Calculated properties

Formula; System; Method; Remark; Result
O at an interstitial site in low-density amorphous InGaZnO4, ρ = 4.75 g cm⁻³; at a site where it rests at charge 0 as a peroxide ion, with O bonded to Zn at 1.95 Å, In at 2.15 Å, and O bonded to Zn at 2.12 Å, In at 2.29 Å, In at 2.31 Å; DFT (r2SCAN); "a learned potential made the glass; not checked against measurements, and a related check on crystals missed; a single hole may be bound too weakly; one site in one model"; effective U of the defect -0.23 eV
amorphous SiO2 with 4.1×10¹⁴ OH/cm²; reaction O-H* + SiMe2(nOct)(NMe2) → O-SiMe2(nOct)* + HNMe2 (SiMe2(nOct)(NMe2) = (dimethylamino)dimethyl(octyl)silane), 2.90 nm² cell, gas at 10 Pa; transition-state theory on rev-vdW-DF2//r2SCAN+rVV10; "this method missed its lab check on sticking probabilities; a lower path may exist; crowded by its periodic images; no saddle was found; one patch of a glass that a learned potential made; the slab has a lower form"; "log10 of the net rate per site in s⁻¹ at 150 °C, ignoring competing reactions 1.0; log10 of the net rate per site in s⁻¹ at 250 °C, ignoring competing reactions 0.2; log10 of the net rate per site in s⁻¹ at 350 °C, ignoring competing reactions -0.4; log10 of the net rate per site in s⁻¹ at 450 °C, ignoring competing reactions -0.8"